Simulation summary

Q: What does transition-state theory on optB88-vdW//r2SCAN+rVV10 give for bis(ethylcyclopentadienyl)ruthenium adsorbed on a full inhibitor layer of (dimethylamino)trimethylsilane (bound by SiMe3(NMe2) → SiC3H9* + C2H6N*; 0.8 per nm²) on bare amorphous HfO2 substrate (1.19 nm² of surface per supercell) (remark: not checked against measurements; one patch of a glass that a learned potential made; with estimated vibrations)?
A: The Ea(molecular desorption, 250 °C) in the Arrhenius rate law is 1.19 eV, the log10(k_des/s⁻¹) for molecular desorption at 150 °C is 4.1, the log10(k_des/s⁻¹) for molecular desorption at 250 °C is 6.8 and the log10(k_des/s⁻¹) for molecular desorption at 350 °C is 8.6.

Q: What does transition-state theory on optB88-vdW//r2SCAN+rVV10 give for tetrakis(dimethylamido)hafnium adsorbed on a full inhibitor layer of 1-hexene (bound by BuCHCH2 → C6H11* + ½ H2; 3.4 per nm²), less one molecule per cell, on bare W(110) (1.48 nm² cell) (remark: not checked against measurements; with estimated vibrations)?
A: The Ea(molecular desorption, 250 °C) in the Arrhenius rate law is 1.04 eV, the log10(k_des/s⁻¹) for molecular desorption at 150 °C is 6.7, the log10(k_des/s⁻¹) for molecular desorption at 250 °C is 9.1 and the log10(k_des/s⁻¹) for molecular desorption at 350 °C is 10.7.

Task: estimate the transition-state theory on optB88-vdW//r2SCAN+rVV10 result for TiI4 adsorbed on clean Cu(111) surface (0.88 nm² of surface per supercell) (remark: not checked against measurements).
Answer: Ea(molecular desorption, 250 °C) in the Arrhenius rate law 2.10 eV, log10(k_des/s⁻¹) for molecular desorption at 150 °C -8.1, log10(k_des/s⁻¹) for molecular desorption at 250 °C -3.3, log10(k_des/s⁻¹) for molecular desorption at 350 °C -0.1 and log10(k_des/s⁻¹) for molecular desorption at 450 °C 2.3

Q: What does transition-state theory on optB88-vdW//r2SCAN+rVV10 give for bis(ethylcyclopentadienyl)ruthenium adsorbed on a full inhibitor layer of ethanol (bound by EtOH + OH* → C2H5O* + H2O; 3.4 per nm²), less one molecule per cell, on amorphous MoO3 with 4.1 OH per nm² (a model of molybdenum's native oxide) (1.46 nm² cell) (remark: not checked against measurements; one patch of a glass that a learned potential made; the adsorbed precursor is ionized, so this holds only at about one per cell; with estimated vibrations)?
A: The Ea(molecular desorption, 250 °C) in the Arrhenius rate law is 1.22 eV, the log10(k_des/s⁻¹) for molecular desorption at 150 °C is 3.7, the log10(k_des/s⁻¹) for molecular desorption at 250 °C is 6.5 and the log10(k_des/s⁻¹) for molecular desorption at 350 °C is 8.3.

Task: estimate the transition-state theory on optB88-vdW//r2SCAN+rVV10 result for MoCl5 adsorbed on a full inhibitor layer of trimethoxy(propyl)silane (bound by Si(nPr)(OMe)3 + H* → SiC5H13O2* + CH4O; 2.3 per nm²), less one molecule per cell, on hydroxylated m-ZrO2(-111) with 4.5 × 10¹⁴ bridging OH/cm² (1.33 nm² of surface per supercell) (remark: not checked against measurements; with estimated vibrations).
Answer: Ea(molecular desorption, 400 °C) in the Arrhenius rate law 1.47 eV, log10(k_des/s⁻¹) for molecular desorption at 250 °C 3.6, log10(k_des/s⁻¹) for molecular desorption at 400 °C 6.8 and log10(k_des/s⁻¹) for molecular desorption at 550 °C 8.7

Task: estimate the transition-state theory on r2SCAN+rVV10 result for tetrakis(dimethylamido)hafnium adsorbed on a full inhibitor layer of 3-hexyne (bound by hexyne + H* → C6H11*; 2.8 per nm²), less one molecule per cell, on OH-covered wurtzite CoO(0001) (5.7 bridging OH/nm²) as a model for the native oxide on Co (1.40 nm² of surface per supercell) (remark: not checked against measurements; it binds more strongly between the inhibitors; rates may be too high at low temperature; with estimated vibrations).
Answer: Ea(molecular desorption, 250 °C) in the Arrhenius rate law 0.83 eV, log10(A_des / s⁻¹) for molecular desorption at 250 °C 19.1, log10(k_des/s⁻¹) for molecular desorption at 150 °C 9.1, log10(k_des/s⁻¹) for molecular desorption at 250 °C 11.1 and log10(k_des/s⁻¹) for molecular desorption at 350 °C 12.3

Q: What does transition-state theory on HSE06-D3(BJ)//r2SCAN+rVV10 give for bis(cyclopentadienyl)nickel adsorbed on a full inhibitor layer of (dimethylamino)trimethylsilane (bound by SiMe3(NMe2) + H* → SiC3H9* + C2H7N; 2.8 per nm²), less one molecule per cell, on a-SiO2 slab with 4.1 surface OH per nm² (1.45 nm² of surface per supercell) (remark: not checked against measurements; one patch of a glass that a learned potential made; the slab has a lower form; with estimated vibrations)?
A: The Ea(molecular desorption, 250 °C) in the Arrhenius rate law is 0.65 eV, the log10(k_des/s⁻¹) for molecular desorption at 150 °C is 8.5, the log10(k_des/s⁻¹) for molecular desorption at 250 °C is 10.0 and the log10(k_des/s⁻¹) for molecular desorption at 350 °C is 11.0.

Task: estimate the transition-state theory on rev-vdW-DF2//r2SCAN+rVV10 result for HfCl4 adsorbed on a full inhibitor layer of pinacolborane (bound by HBpin + H* → BC6H12O2* + H2; 1.7 per nm²), less one molecule per cell, on non-crystalline Si3N4 with 4.3 surface NH2 and 4.3 surface NH per square nanometer (1.16 nm² of surface per supercell) (remark: not checked against measurements; one patch of a glass that a learned potential made; the slab has a lower form; with estimated vibrations).
Answer: Ea(molecular desorption, 250 °C) in the Arrhenius rate law 1.80 eV, log10(k_des/s⁻¹) for molecular desorption at 150 °C -2.3, log10(k_des/s⁻¹) for molecular desorption at 250 °C 1.8 and log10(k_des/s⁻¹) for molecular desorption at 350 °C 4.6

Task: estimate the transition-state theory on optB88-vdW//r2SCAN+rVV10 result for tetrakis(dimethylamido)hafnium adsorbed on a full inhibitor layer of butylphosphonic acid (bound by BuPO3H2 + OH* → PC4H10O3* + H2O; 1.4 per nm²) on amorphous WO3 with 4.1 OH per nm² (a model of tungsten's native oxide) (1.46 nm² cell) (remark: not checked against measurements; one patch of a glass that a learned potential made; with estimated vibrations).
Answer: Ea(molecular desorption, 250 °C) in the Arrhenius rate law 1.42 eV, log10(k_des/s⁻¹) for molecular desorption at 150 °C 5.7, log10(k_des/s⁻¹) for molecular desorption at 250 °C 8.9 and log10(k_des/s⁻¹) for molecular desorption at 350 °C 11.1

Q: What does transition-state theory on optB88-vdW//r2SCAN+rVV10 give for dicobalt hexacarbonyl tert-butylacetylene adsorbed on a full inhibitor layer of aniline (bound by aniline → C6H6N* + ½ H2; 4.5 per nm²), less one molecule per cell, on pristine TiN(100) (1.78 nm² of surface per supercell) (remark: not checked against measurements; with estimated vibrations)?
A: The Ea(molecular desorption, 250 °C) in the Arrhenius rate law is 0.97 eV, the log10(k_des/s⁻¹) for molecular desorption at 150 °C is 7.4, the log10(k_des/s⁻¹) for molecular desorption at 250 °C is 9.6 and the log10(k_des/s⁻¹) for molecular desorption at 350 °C is 11.1.

Q: What does transition-state theory on rev-vdW-DF2//r2SCAN+rVV10 give for HfCl4 adsorbed on a full inhibitor layer of butylphosphonic acid (bound by BuPO3H2 → PC4H10O3* + ½ H2; 4.8 per nm²), less one molecule per cell, on clean Pt(111) surface (1.67 nm² of surface per supercell) (remark: not checked against measurements; the reference layer relaxed to a lower form; with estimated vibrations)?
A: The Ea(molecular desorption, 250 °C) in the Arrhenius rate law is 1.98 eV, the log10(k_des/s⁻¹) for molecular desorption at 150 °C is -6.4, the log10(k_des/s⁻¹) for molecular desorption at 250 °C is -1.9 and the log10(k_des/s⁻¹) for molecular desorption at 350 °C is 1.1.

Task: estimate the transition-state theory on optB88-vdW//r2SCAN+rVV10 result for tricarbonyl(trimethylenemethane)ruthenium adsorbed on a full inhibitor layer of aniline (bound by aniline → C6H6N* + H*; 2.7 per nm²) on bare amorphous Al2O3 substrate (1.11 nm² of surface per supercell) (remark: not checked against measurements; one patch of a glass that a learned potential made; with estimated vibrations).
Answer: Ea(molecular desorption, 250 °C) in the Arrhenius rate law 1.12 eV, log10(k_des/s⁻¹) for molecular desorption at 150 °C 4.2, log10(k_des/s⁻¹) for molecular desorption at 250 °C 6.8 and log10(k_des/s⁻¹) for molecular desorption at 350 °C 8.5

Q: What does transition-state theory on r2SCAN+rVV10 give for bis(cyclopentadienyl)dimethylhafnium adsorbed on a full inhibitor layer of butanethiol (bound by BuSH → C4H9S* + ½ H2; 5.7 per nm²), less one molecule per cell, on bare Ru(0001) (1.57 nm² cell) (remark: not checked against measurements; with estimated vibrations)?
A: The Ea(molecular desorption, 250 °C) in the Arrhenius rate law is 0.54 eV, the log10(A_des / s⁻¹) for molecular desorption at 250 °C is 17.8, the log10(k_des/s⁻¹) for molecular desorption at 150 °C is 11.3 and the log10(k_des/s⁻¹) for molecular desorption at 250 °C is 12.5.

Q: What does transition-state theory on r2SCAN+rVV10 give for MoO2Cl2 adsorbed on a full inhibitor layer of iodoethane (bound by EtI → C2H5* + I*; 2.6 per nm²) on bare Mo(110) (1.54 nm² cell) (remark: not checked against measurements; the inhibitors move aside, over an unknown barrier; with estimated vibrations)?
A: The Ea(molecular desorption, 400 °C) in the Arrhenius rate law is 2.65 eV, the log10(A_des / s⁻¹) for molecular desorption at 400 °C is 18.2, the log10(k_des/s⁻¹) for molecular desorption at 250 °C is -7.4, the log10(k_des/s⁻¹) for molecular desorption at 400 °C is -1.7 and the log10(k_des/s⁻¹) for molecular desorption at 550 °C is 1.9.

Task: estimate the transition-state theory on ωB97M-V//r2SCAN+rVV10 result for tricarbonyl(2,3-dimethylbutadiene)ruthenium adsorbed on hydroxylated hexagonal La2O3(0001), with 10.0 OH per nm² (1.20 nm² cell) (remark: not checked against measurements; the slab has a lower form; the surface has many forms, and lower ones may exist).
Answer: Ea(molecular desorption, 250 °C) in the Arrhenius rate law 0.76 eV, log10(k_des/s⁻¹) for molecular desorption at 150 °C 8.9, log10(k_des/s⁻¹) for molecular desorption at 250 °C 10.7, log10(k_des/s⁻¹) for molecular desorption at 350 °C 11.8 and log10(k_des/s⁻¹) for molecular desorption at 450 °C 12.6

Q: What does transition-state theory on rev-vdW-DF2//r2SCAN+rVV10 give for (cyclopentadienyl)tris(dimethylamido)hafnium adsorbed on bare cubic TaN(100), distorted (1.54 nm² cell) (remark: not checked against measurements; a structure isn't fully relaxed; includes a rearrangement of the surface; its electronic state is in doubt; the ideal slab's distortion is peculiar to this cell)?
A: The Ea(molecular desorption, 250 °C) in the Arrhenius rate law is 2.71 eV, the log10(k_des/s⁻¹) for molecular desorption at 150 °C is -8.7, the log10(k_des/s⁻¹) for molecular desorption at 250 °C is -2.5, the log10(k_des/s⁻¹) for molecular desorption at 350 °C is 1.6 and the log10(k_des/s⁻¹) for molecular desorption at 450 °C is 4.6.